K2Cu(SeO4)2 [P-1] by r²SCAN+U → total magnetic moment per atom 0.08 μ_B/atom
La5Ga2Sn2 [No. 64] by r2SCAN → total magnetic moment per atom 0.00 μ_B/atom
CdNpO4 [No. 65] by r2SCAN → total magnetic moment per atom 0.00 μ_B/atom
Zr2CrPt9 [No. 123] by r2SCAN → total magnetic moment per atom 0.28 μ_B/atom
Fr5PuO6 [No. 12] by r²SCAN+U → total magnetic moment per atom 0.08 μ_B/atom
V12Co [R-3m] by r2SCAN → total magnetic moment per atom 0.04 μ_B/atom
CuSiF6 [No. 2] by r2SCAN → total magnetic moment per atom 0.12 μ_B/atom
La8Sn2Ge [No. 12] by r2SCAN → total magnetic moment per atom 0.10 μ_B/atom
Co2NiPt3 [Cmmm] by r2SCAN → total magnetic moment per atom 1.04 μ_B/atom
V4GeC2 [No. 166] by r2SCAN → total magnetic moment per atom 0.25 μ_B/atom
spinel CdFe2O4 [Fd-3m] by r²SCAN+U → total magnetic moment per atom 0.00 μ_B/atom
Nb2Cr4Si5 [Ibam] by r2SCAN → total magnetic moment per atom 0.00 μ_B/atom
Li6IrO6 [No. 148] by r2SCAN → total magnetic moment per atom 0.00 μ_B/atom
MnTa2S5 [No. 63] by r²SCAN+rVV10 → total magnetic moment per atom 0.00 μ_B/atom
KVCl2F [No. 123] by r²SCAN+U → total magnetic moment per atom 0.00 μ_B/atom
MnTaSe4 [No. 12] by r²SCAN+rVV10 → total magnetic moment per atom 0.65 μ_B/atom